DFT results

crystal & system & method & remark & adsorption-induced vacuum level shift ΔE$_{vac}$ (relative to the surface without adsorbate) [eV] \\
\hline
HfO$_{2}$(001) (monoclinic, clean surface) & intact adsorbed TiCl4, θ = 0.95 nm⁻² & r2SCAN on r2SCAN+rVV10 geometries & the surface is metastable, as it has a lower form; at best metastable, as a reacted form is lower & 0.22 \\
hydroxylated (0001) surface of hexagonal La$_{2}$O$_{3}$ with 10.0 OH groups per nm² & reacted Cl2 (split into 2 × Cl (on La)), θ = 0.83 nm⁻² & r2SCAN on r2SCAN+rVV10 geometries & one of several forms of this termination; the surface is metastable, as it has a lower form; other products may be lower & 1.26 \\
clean amorphous Al$_{2}$O$_{3}$ & reacted MeOH (split into CH3O (on Al) and H (on O)), θ = 0.90 nm⁻² & r2SCAN on r2SCAN+rVV10 geometries & one small patch, and a learned potential made the glass; other products may be lower & -0.19 \\
pristine MgO (100) facet & intact adsorbed XeF2, θ = 0.71 nm⁻² & r2SCAN on r2SCAN+rVV10 geometries & at best metastable, as a reacted form is lower & -0.05 \\